Simulation summary

Task: estimate the DFT (PBE) result for rutile MgF2 [P42/mnm] (remark: the highest of several in any direction).
Answer: LO phonon at Γ 589 cm⁻¹

Q: What does B3LYP give for ilmenite NiTiO3 [R-3] (remark: the highest of several in any direction)?
A: The LO phonon at Γ is 773 cm⁻¹.

Q: What does HSE06+D3 give for cubic SrTiO3 [Pm-3m] (remark: the highest of several)?
A: The LO phonon at Γ is 816 cm⁻¹.

Task: estimate the DFT (PBE) result for alpha-Cr2O3 (remark: the highest of several in any direction).
Answer: LO phonon at Γ 643 cm⁻¹

Q: What does BLYP give for tetragonal ErPO4 (remark: the highest of several in any direction)?
A: The LO phonon at Γ is 1120 cm⁻¹.

Q: What does B3LYP give for LaVO4 [P21/c] (remark: the highest of several in any direction)?
A: The LO phonon at Γ is 946 cm⁻¹.

Task: estimate the r²SCAN+rVV10 result for rock-salt EuSe (remark: the same as its TO mode, since it is a metal in this method).
Answer: LO phonon at Γ 141 cm⁻¹
As measured, it has a zone-centre LO phonon of 176 cm⁻¹ (cubic, 4.2 K, Raman scattering).

Q: What does DFT (r2SCAN) give for YVO4 [I41/amd] (remark: the highest of several in any direction)?
A: The LO phonon at Γ is 968 cm⁻¹.

Q: What does PBE+D3 give for cassiterite (SnO2) (remark: the highest of several in any direction)?
A: The LO phonon at Γ is 703 cm⁻¹.

Task: estimate the hybrid DFT (HSE06) result for rhombohedral Cs4PbBr6 (remark: the highest of several in any direction).
Answer: LO phonon at Γ 123 cm⁻¹

Task: estimate the BLYP result for cubic KCoF3 (remark: the highest of several).
Answer: LO phonon at Γ 447 cm⁻¹

Task: estimate the r²SCAN+rVV10 result for orthorhombic YFeO3 [Pnma] (remark: the highest of several in any direction; with HSE06's ε∞).
Answer: LO phonon at Γ 696 cm⁻¹

Q: What does PBE+U give for BaFe12O19 [P63/mmc] (remark: the highest of several in any direction)?
A: The LO phonon at Γ is 640 cm⁻¹.

Task: estimate the BLYP result for hausmannite (Mn3O4) (remark: the highest of several in any direction).
Answer: LO phonon at Γ 608 cm⁻¹

Q: What does HSEsol give for tetragonal ZnF2 (remark: the highest of several in any direction)?
A: The LO phonon at Γ is 514 cm⁻¹.

Q: What does BLYP give for InTe [Fm-3m] (remark: the same as its TO mode, since it is a metal in this method)?
A: The LO phonon at Γ is 51.6 cm⁻¹.